Simulation summary

crystal & space group & functional & HSE06 hole complexity factor & minimum effective mass of holes over all directions at the HSE06 level [m0] & maximum effective mass of holes over all directions with the HSE06 hybrid functional [m0] & min[E$_{VB1}$(k) − E$_{VB2}$(k)] for the top two valence bands near the VBM (HSE06) [eV] & assured N$_{v}$*K* for holes (HSE06) & assured hole density-of-states effective mass (HSE06) [m0] \\
\hline
CdSn$_{2}$I$_{6}$ & C2/m, No. 12 & HSE06 & 1.3 & 1.38 & 2.56 & 0.11 & 0.9 & 1.65 \\